Cs₄RbCuSb₂ [R-3m] by DFT (PBEsol) → volume per atom 42 Å3/atom
Ta₄CrC₄ [I4/m] by MACE-MPA-0 (machine-learned potential) → bulk modulus B 256 GPa
Pu2C3-type Y₂C₃, uniaxial strain ∥ [110]: -3%, transverse dimensions constant by DFT (r2SCAN) → ⟨dNN⟩ 1.782 Å, maximum distance from Y to its first-shell neighbors 3.017 Å
Ti₂WAl₂ [C2/m], +2.4% (001) biaxial strain by PET-OMat-S (machine-learned potential) → E_strained − E_unstrained 14.66 meV/atom, mean biaxial stress (tension positive) 5.827 GPa
WPt7 [I4/mmm] by MACE-MPA-0 (machine-learned potential) → bulk modulus B 269 GPa
Ag5Ni3 [P2/m] by HSE03 → volume per atom 15 Å3/atom
Ca2IrNi3P4 [P-4m2], at 16 GPa by PBEsol+DMFT → largest lasting magnetic moment of any d shell in the paramagnetic regime 0.120 μ_B, max. d-shell μ_inst 0.980 μ_B, mass enhancement factor 1.128
PtPdFe₃ [I4mm] by DFT (PBEsol) → near-Fermi-level density of states (DOS, window half-width ≈ 0.2 eV) 0.914 states/eV per atom, spin polarisation in the vicinity of the Fermi level -15.16 %, maximum spin magnetic moment on a single atom 2.828 μ_B
Y₂Co₃RuGe₄ [P-4m2] by DFT (r2SCAN) → bulk modulus B 135 GPa
Ru4CoAl3 [P4/mmm] by MACE-MPA-0 (machine-learned potential) (remark: not the ground state) → bulk modulus B 214 GPa
Cr₅B₃ [I4/mcm], under +3.38% shear between [001] and [100] by TASK → near-Fermi-level density of states (DOS, window half-width ≈ 0.4 eV) 0.733 states/eV per atom
TiCrAs₂ [Pmc2₁] by PET-OMat-S (machine-learned potential) → frequency of the lowest Γ-point optical mode (negative values denote imaginary frequencies) 81.47 1/cm
Hf₂MnPt₉ [P4/mmm], spin polarization neglected by DFT (PBEsol) → near-Fermi-level density of states (DOS, window half-width ≈ 0.4 eV) 1.060 states/eV per atom, E − EFM (FM-initialized reference) 1977 meV per Mn atom
In₄Pd₆SnPb [C2/m], +1% (100) biaxial strain by PET-OMat-S (machine-learned potential) → E_strained − E_unstrained 1.260 meV/atom, mean biaxial stress (tension positive) 1.073 GPa
VMnCo₄Ga₂ [R-3m], -1.5% (0001) biaxial strain by DFT (PBEsol) → volume per atom 11 Å3/atom
ZrCrSb [Pnma] by SevenNet-l3i5 (machine-learned potential) → volume per atom 19 Å3/atom